Sc4As3S [Cmmm]
functional: r²SCAN
electrical resistivity of a square nanowire 8 nm wide at 300 K (r2SCAN, with any SOC correction): 32.0 μΩ·cm
τ_Drude (300 K, r2SCAN, SOC-corrected where applicable): 19.3 fs
r2SCAN Ziman electron-phonon resistivity at 77 K, SOC-corrected where applicable: 1.59 μΩ·cm
ħω_p (r2SCAN, incl. any SOC correction): 3.90 eV
d ln ρe-ph/dT at T = 300 K (r2SCAN, SOC-corrected where applicable): 0.391 % per K
resistivity anisotropy ρ_max/ρ_min (r2SCAN, with any spin-orbit correction): 1.05

Ti8ON4 [P-4m2]
functional: r²SCAN
electrical resistivity of a square nanowire 8 nm wide at 300 K (r2SCAN, with any SOC correction): 95.9 μΩ·cm
τ_Drude (300 K, r2SCAN, SOC-corrected where applicable): 6.7 fs
r2SCAN Ziman electron-phonon resistivity at 77 K, SOC-corrected where applicable: 9.13 μΩ·cm
ħω_p (r2SCAN, incl. any SOC correction): 2.92 eV
relative temperature coefficient of the electron-phonon resistivity, d(ln ρ)/dT, at 300 K: 0.419 % per K
resistivity anisotropy ρ_max/ρ_min (r2SCAN, with any spin-orbit correction): 1.17

Sr-Cu-Al compound SrCu2Al [P63/mmc, #194], spin-orbit: if heavy
functional: r²SCAN
electrical resistivity of a square nanowire 8 nm wide at 300 K (r2SCAN, with any SOC correction): 13.3 μΩ·cm

Sc2TiB4N [R-3m, #166], spin-orbit: if heavy
functional: r²SCAN
electrical resistivity of a square nanowire 8 nm wide at 300 K (r2SCAN, with any SOC correction): 29.7 μΩ·cm

palladium sulfide (Pd3S8) [R-3, #148]
functional: r²SCAN
electrical resistivity of a square nanowire 8 nm wide at 300 K (r2SCAN, with any SOC correction): 64.5 μΩ·cm
τ_Drude (300 K, r2SCAN, SOC-corrected where applicable): 8.6 fs
r2SCAN Ziman electron-phonon resistivity at 77 K, SOC-corrected where applicable: 6.06 μΩ·cm
ħω_p (r2SCAN, incl. any SOC correction): 3.65 eV
relative temperature coefficient of the electron-phonon resistivity, d(ln ρ)/dT, at 300 K: 0.379 % per K
resistivity anisotropy ρ_max/ρ_min (r2SCAN, with any spin-orbit correction): 1.07

Ba-Pd-Cu compound Ba5Pd4Cu4 [R-3m, #166], spin-orbit: if heavy
functional: r²SCAN
electrical resistivity of a square nanowire 8 nm wide at 300 K (r2SCAN, with any SOC correction): 26.3 μΩ·cm

Zr2Al5Si [C2/m]
functional: r²SCAN
electrical resistivity of a square nanowire 8 nm wide at 300 K (r2SCAN, with any SOC correction): 39.9 μΩ·cm
τ_Drude (300 K, r2SCAN, SOC-corrected where applicable): 26.0 fs
r2SCAN Ziman electron-phonon resistivity at 77 K, SOC-corrected where applicable: 1.22 μΩ·cm
r2SCAN plasma frequency: 4.03 eV
d ln ρe-ph/dT at T = 300 K (r2SCAN, SOC-corrected where applicable): 0.396 % per K
resistivity anisotropy ρ_max/ρ_min (r2SCAN, with any spin-orbit correction): 1.14

titanium beryllium boride (Ti3BeB5) [P-62m, #189], spin-orbit: if heavy
functional: r²SCAN
electrical resistivity of a square nanowire 8 nm wide at 300 K (r2SCAN, with any SOC correction): 20.5 μΩ·cm